Ge2SbScSe5 [P3m1] by revPBE (remark: doubtful) -> CBM effective mass 0.60 m_e
InGaSeTe [P42/mcm] by PBEsol -> formation enthalpy -0.36 eV atom⁻¹